Calculated properties

Q: What does DFT-PBEsol give for a sheet of SnMoS₄?
A: The work function φ is 5.82 eV.

Q: What does DFT-r2SCAN give for a sheet of Mo₄Se₃Te₅ (remark: doubtful)?
A: The work function φ is 5.16 eV.

Q: What does optB88-vdW give for a sheet of FeCoPI (remark: doubtful)?
A: The work function φ is 3.19 eV.

Q: What does DFT-r2SCAN give for a sheet of AgSbGa₂S₅ (+2% in-plane biaxial strain) (remark: doubtful: the k-mesh, or the interpolation on it, may be too coarse)?
A: The work function φ is 4.02 eV.